First-principles data

(001) CuAl4 surface [C2/m], 5.9 Å film by r2SCAN (remark: doubtful: it includes the strain energy of another functional's geometry) → E_surf 1.11 J/m²
(101) Ni2TlS2 surface [I4/mmm], 10.7 Å film by PBEsol → E_surf 0.51 J/m²
TiAsI [P3m1] by r2SCAN (remark: doubtful: it includes the strain energy of another functional's geometry) → ΔHf -0.76 eV per atom
ordered InP0.5Sb0.5 [R3m] by LDA → N(E) within ~0.4 eV of EF 0.079 states/eV per atom
VMoO2 [P-3m1], substitutional manganese on the molybdenum site (Mn_{Mo}), 11.1% Mn by PBE → N(E) within ~0.4 eV of EF 0.634 states/eV per atom, spin polarization near the Fermi level 0.57 %, M_tot per cell 3.017 μ_B, largest atomic spin magnetic moment 3.364 μ_B
Pd2AuInSn [P3m1] by WC → N(E) within ~0.4 eV of EF 0.411 states/eV per atom
B2CTe [P3m1], 2D sheet, 1 layer by vdW-DF2 (remark: doubtful: it includes the strain energy of another functional's geometry) → ΔHf 0.90 eV per atom
(010) ordered CdS0.75Se0.25 surface [Cm], 8.5 Å film by PBE+D3 → E_surf 0.52 J/m²
InGaAl2O6 [R3], neutral indium-on-aluminum antisite (In_{Al}) (site 1 of 2), 40-atom cell by PBE0@PBE → theoretical largest energy gap near the Fermi level 5.541 eV, theoretical E_LUMO − E_HOMO 5.541 eV
GeSi11 [Cm], neutral vacant silicon site (Va_{Si}) (site 11 of 11), 36-atom cell, Ge-rich by PBEsol (remark: doubtful) → energy of formation 3.14 eV
(001) ordered Ge0.5Sn0.5O2 surface [P2_1/c], 5.1 Å film by SevenNet-l3i5+D3(BJ) (machine-learned potential) → E_surf 1.44 J/m²
inverse Heusler Mn2CoSi [F-43m], neutral vacant manganese site (Va_{Mn}) (next to 4 Mn and 4 Si), 32-atom cell by PBE (remark: doubtful: the average over energy may be far from the value at the Fermi level itself, and can even change the other way) → spin polarization near the Fermi level 74.71 %
Ga2Al2PSb3 [P-4m2] by PBEsol → cell parameter a 4.219 Å, unit-cell edge length c 11.99 Å, D_calc 4.589 g cm⁻³, mean nearest-neighbour distance 2.566 Å, average distance between P and its 4 nearest neighbours 2.454 Å
B2CSe [R3m], 2D sheet, 1 layer by rev-vdW-DF2 → me* 0.45 m_e
In2TeSe [R3m], sheet, 3 layers by PBE+D3(BJ) → theoretical direct band gap 0.590 eV
WMo2 [P-3m1], substitutional zirconium on the tungsten site (Zr_{W}), 25% Zr by PBEsol → N(E) within ~0.4 eV of EF 0.534 states/eV per atom
(110) CsKS surface [F-43m], 10.9 Å film by PBEsol → E_surf 0.19 J/m²
(10-10) Ga3Al3As2PSb3 surface [P31m], 6.3 Å film by PBEsol+D3 → ionization potential 5.09 eV
ordered In0.25Al0.75As [P-43m], substitutional germanium on the aluminum site (Ge_{Al}), 1 in 12 by PBEsol+D3(BJ) (remark: doubtful: it includes the strain energy of another functional's geometry) → substitution energy E_sub 1.72 eV
NbWS4 [Pm], 2D sheet, 1 layer by PBE → E_vac − EF 5.76 eV
Co2Ge [Pnma], (010) surface, 3.8 Å film by PBEsol → E_vac − EF 4.63 eV
ordered Sn0.25Si0.75O2 [Cmmm], neutral vacant silicon site (Va_{Si}) (site 2 of 2), 24-atom cell by r2SCAN → mean radial displacement of the defect's first coordination shell (positive outward) 0.135 Å, greatest distance moved by any host atom 0.159 Å
chalcopyrite CuInSe2 [I-42d] by r2SCAN → cell parameter a 5.804 Å, unit-cell edge length c 11.67 Å, D_calc 5.681 g cm⁻³, mean nearest-neighbour distance 2.472 Å, shortest interatomic distance 2.423 Å; vs measured: a = 5.782 Å (chalcopyrite), density = 5.78 g/cm³ (tetragonal)
HfSSe [P2_1/m] by PBE+D3(BJ) → mh* (harmonic average over directions) 0.524 m_e
(110) HfSiO4 surface [F-43m], 8.7 Å film by PBE → E_surf 1.55 J/m²
ordered WS1.5Se0.5 [P2/m], 2D sheet, 2 layers by PBE+D3(BJ) → ionization potential 5.47 eV
ordered Sc0.5Ga0.5N [R-3m], neutral vacant gallium site (Va_{Ga}), under +1% of biaxial strain in the (0001) plane ({111} on the underlying cubic axes), 28-atom cell by PBE → theoretical largest energy gap near the Fermi level 1.712 eV, theoretical E_LUMO − E_HOMO 0.000 eV
(11-20) Li2CuAlAs2 surface [R3m], 8.3 Å film by PBE → CBM depth below vacuum 3.24 eV
Ge2MnTe4 [R3m] by rev-vdW-DF2 → cell parameter a 4.026 Å, unit-cell edge length c 40.03 Å, D_calc 6.299 g cm⁻³, mean nearest-neighbour distance 2.763 Å, mean interlayer distance 13.34 Å
HfVO4 [Pmn2_1], neutral vanadium-on-hafnium antisite, 24-atom cell by AM05 → theoretical largest energy gap near the Fermi level 1.153 eV, theoretical E_LUMO − E_HOMO 0.000 eV
(110) CoGe surface [Pm-3m], 6.1 Å film by MACE-MPA-0 (machine-learned potential) → E_surf 0.58 J/m²
In2ScGaO6 [R3] by PW91 → ΔHf -2.12 eV per atom